crystal & system & method & remark & ΔE$_{uptake}$ of the ligand [eV] \\
\hline
NiCl2(10-14) & reaction Ni* + PMe3(g) → Ni(PMe3)* at a top Ni atom (originally bonded to 5 Cl), 1.44 nm² cell & rev-vdW-DF2//r²SCAN+rVV10 & not checked against measurements; its electronic state is in doubt & -1.59 \\
low-cristobalite SiO$_2$(101) with 4.9 F per nm² & reaction Si* + F* + NH3(g) → Si(NH2)* + HF(g) at a top Si atom (originally bonded to 3 O and 1 F), 1.63 nm^2 surface supercell & HSE06-D3(BJ)//r²SCAN+rVV10 & not checked against measurements & 0.67 \\